Calculated properties

- monoclinic ZrO2 in P21/c: r2SCAN with HSE06 band edges p-type doping limit above the VBM 1.10 eV, n-type Fermi-level limit below the conduction band edge -0.38 eV
- InGeTe3 in R-3, Sb(Te): r2SCAN+rVV10 with HSE06 band edges zero-phonon line for electron capture in charge state 0 0.88 eV, relaxation energy for electron capture in charge state 0 0.18 eV, average vibrational quantum for electron capture by a centre of charge 0 16 meV, lower bound on the Huang–Rhys factor S for electron capture in charge state 0 11.2, configuration-coordinate crossing-point barrier for electron capture by the 0 charge state 0.70 eV, Eem (radiative e⁻ capture, initial charge 0) 0.70 eV
- zinc-blende SiGe, V(Ge)-P(Si), ordered alloy: DFT-HSE06 (remark: P_Si–v_Ge(0) can rearrange into a lower defect; P_Si(+1) can rearrange into a lower defect; v_Ge(0) can rearrange into a lower defect) association energy for p-type limit, EF = Ev (positive if bound) 0.63 eV, association energy for neutral pair from neutral constituents (positive if bound) 1.73 eV
- barium tetragermanate-type BaSi4O9 in P321, K(Ba): r2SCAN with HSE06 band edges (remark: further charges may be stable) acceptor ionization energy (0/−1) 1.44 eV, acceptor level (0/−1) below Ec 5.01 eV
- CaMo2O4 (311) surface in Fd-3m, top layer 2 O (out of 3 O), then O, from the bulk band edges: DFT-HSE06 EA 1.05 eV
- Ga4SnSb2Se in I-42m, V(Sb), in the growth regime where the defect forms most readily: r2SCAN+rVV10 with HSE06 band edges defect formation energy E^f for a mid-gap Fermi level 1.92 eV
- Zn7P10 in Fdd2, interstitial H: DFT-HSE06 transition level (+1/−1) above Ev 1.55 eV, transition level (+1/−1) below Ec 0.57 eV
- β-LiAl (110) surface in Fd-3m, top layer LiAl, then LiAl: DFT-r2SCAN workfunction 4.09 eV
- Cs3B6H12Se4Br in P63mc, V(Br), reservoirs: phases into which the host would decompose: r2SCAN with HSE06 band edges defect formation energy E^f for a mid-gap Fermi level 1.72 eV
- C18H32CdN6O8 in C2, V(O), multiplicity 4, Wyckoff letter c, fractional position 0.04, 0.62, 0.17: DFT-HSE06 double donor level (+2/+1) above Ev 0.47 eV, double donor level (+2/+1) below Ec 5.81 eV, donor level (+1/0) above Ev 1.90 eV, donor ionization energy (+1/0) 4.38 eV, acceptor ionization energy (0/−1) 5.82 eV, acceptor level (0/−1) below Ec 0.46 eV
- La5Si2P2 (001) surface in Cmce, top layer 2 La, then Si: r2SCAN+rVV10 surface energy per unit area 0.98 J/m2
- ZB InP, V(In)-O(P): DFT-HSE06 (remark: O_P–v_In can rearrange into a lower defect; shallow levels aren't counted) lowest charge at which the defect is stable -2 e
- zircon-type YbVO4 (110) surface, top layer half a plane of O, then half a plane of YbV, half a plane of O and 2 O: DFT-r2SCAN displacement of surface oxygen atoms away from the middle of the slab 0.05 Å
- Sr2ZnSbP in P21/m, C(Sb), in the growth regime where the defect forms most readily: r2SCAN+rVV10 with HSE06 band edges energy of formation for net charge 0 with the electron chemical potential at the VBM 3.84 eV, energy of formation for net charge -1 with the electron chemical potential at the VBM 3.85 eV
- wurtzite AlN, Zr(Al)-C(N): DFT-r2SCAN (remark: C_N–Zr_Al(+4) may not be converged) association energy for (C(N)-Zr(Al))^{+4} from C(N)^{+3} + Zr(Al)^{+1} (positive if bound) -0.47 eV
- Y4Al2O9 in P21/c, (001) surface, ending in half a plane of O over O, Y, Y, O, O, Al, AlO3, Y, Y, O, O, O, O, Y, Y, AlO3, Al, O, O, Y, Y, O and 2 O: DFT-r2SCAN displacement of surface oxygen atoms away from the middle of the slab 0.00 Å
- monoclinic CaGa2O4, Si(Ga), Wyckoff position 4e at (0.29, 0.61, 0.62): r2SCAN with HSE06 band edges donor level (+1/0) above Ev 4.83 eV, donor ionization energy (+1/0) 0.05 eV
- Li2SnTeO6 (100) surface in Pnn2, top layer O, then 2 O, from the bulk band edges: DFT-HSE06 IP 9.13 eV
- Fe4Pt (110) surface in I4/m, top layer Fe, then Pt: DFT-r2SCAN workfunction 4.23 eV
- BiRhGeO6 (10-12) surface in P-31c, top layer 2 O, then 2 O and RhGe: DFT-r2SCAN displacement of surface oxygen atoms away from the middle of the slab -0.10 Å
- monoclinic HfO2, N(O)-Ca(Hf): DFT-HSE06 association energy for EF = Ev + Eg/2 (positive if bound) -0.79 eV, association energy for n-type limit, EF = Ec (positive if bound) -0.79 eV
- β-SrCN2 (11-20) surface in R-3m, top layer SrCN2, then SrCN2, from the bulk band edges: DFT-HSE06 EA 0.54 eV
- Mg2InPN4 in Pmn21, Li(Mg), reservoirs: phases into which the host would decompose: r2SCAN with HSE06 band edges (remark: further charges may be stable) defect formation energy E^f for a mid-gap Fermi level 1.00 eV
- Pt2ZnAl2 (01-11) surface in P-3m1, top layer Al, then Pt: DFT-r2SCAN displacement of surface aluminum atoms away from the middle of the slab -0.40 Å
- Ca4NiO6 in R-3c, N(O), reservoirs: phases into which the host would decompose: r2SCAN with HSE06 band edges defect formation energy E^f for a mid-gap Fermi level 4.98 eV
- Sr5Zr3F22 in P21212, (011) surface, ending in 2 F over F and F: DFT-r2SCAN occupied surface-state energy relative to the VBM 1.10 eV, depth of empty surface states below the conduction band minimum 0.11 eV, direction-averaged surface stress (tensile positive) 0.8 N/m
- Sr2MgTeO6 in C2/m, N(O), Wyckoff position 8j (0.02, 0.26, 0.28): r2SCAN with HSE06 band edges unpaired-electron count n_unp at a net charge of +1 2, unpaired-electron count n_unp at a net charge of 0 1, unpaired-electron count n_unp at a net charge of -1 0.00
- RbSb2 in C2/m, Sb vacancy, site 4i at 0.43 0 0.18, in the growth that favours it most: r2SCAN+rVV10 with HSE06 band edges energy of formation for net charge 0 with the electron chemical potential at the VBM 0.96 eV, energy of formation for net charge -1 with the electron chemical potential at the VBM 1.04 eV
- PbZr0.25Hf0.75O3 in Pbam, random alloy: DFT-r2SCAN atomic volume 14.2 Å³/atom
- Ba2Ge2Te5 in Pna21, As(Te), 4a site, fractional coordinates 0.06, 0.68, 0.95, growth limit where the defect forms most readily: r2SCAN+rVV10 with HSE06 band edges defect formation energy E^f for a mid-gap Fermi level 0.59 eV
- X2-Lu2SiO5 in C2/c, interstitial H: DFT-HSE06 transition level (+1/−1) above Ev 4.12 eV, transition level (+1/−1) below Ec 2.13 eV
- MgZrN2 in R-3m, Al(Zr), in the growth regime where the defect forms most readily: r2SCAN with HSE06 band edges defect formation energy E^f for a mid-gap Fermi level 1.88 eV